hexagonal Pt4GeSi (P-6m2, no. 187) by RPBE (remark: doubtful: it includes the strain energy of another functional's geometry) -> heat of formation -0.31 eV atom⁻¹
trigonal PdAu3Sn (P3m1, no. 156) by SCAN (remark: doubtful: it includes the strain energy of another functional's geometry) -> heat of formation -0.14 eV atom⁻¹
rhombohedral InNbO2 (R-3m, no. 166) by MACE-MPA-0 (machine-learned potential) -> heat of formation -1.74 eV atom⁻¹
tetragonal FeNi3 (P4/mmm, no. 123) by PET-OMat-S (machine-learned potential) -> heat of formation -0.04 eV atom⁻¹
trigonal Co2PdSi6 (P-3m1, no. 164) by DFT-PBEsol -> heat of formation -0.50 eV atom⁻¹
SmS (Fm-3m) by MACE-MPA-0 (machine-learned potential) -> heat of formation -2.04 eV atom⁻¹; vs experimental value: formation enthalpy = -431 kJ/mol (cubic, 298 K)
rhombohedral KLiO8I2 (R-3m, no. 166) by MACE-MPA-0 (machine-learned potential) -> heat of formation -0.82 eV atom⁻¹
ZrSi5N8 (R-3m) by DFT (r2SCAN) (remark: doubtful: it includes the strain energy of another functional's geometry) -> heat of formation -1.01 eV atom⁻¹